[ωB97X-D3(BJ)] gaseous Pd(hfac)2⁺, doublet, cation of: bis(hexafluoroacetylacetonato)palladium: Hirshfeld partial charge on palladium = 0.74 e, least positive Hirshfeld charge on one hexafluoroacetylacetonato ligand = -0.13 e, most positive Hirshfeld charge on one hexafluoroacetylacetonato ligand = 0.38 e, Hirshfeld ρs(Pd) = 0.06, lowest Hirshfeld spin population on one hexafluoroacetylacetonato ligand = 0.01, highest Hirshfeld spin population on one hexafluoroacetylacetonato ligand = 0.93